trigonal ordered K₁.₅Na₀.₅TeO₄ (P-3m1, No. 164) / r2SCAN / heat of formation: -1.51 eV/atom
Ca2MgIn2 (P4/mbm) / r2SCAN / reflectivity (450 nm): 44 % / reflectivity (550 nm): 56 % / reflectivity (633 nm): 67 % / reflectivity (650 nm): 69 %
trigonal F₆Hg₃S₂Si (P-3m1, No. 164) / r²SCAN+rVV10 shifted to the HSE06 gap / real part of the refractive index at 589 nm with the electric field perpendicular to c: 2.07 / c-axis refractive index at 589 nm: 1.89
LaZrRh (P4/nmm) / r2SCAN / absorptive part ε2 of the interband dielectric function averaged from 800 to 2500 nm: 22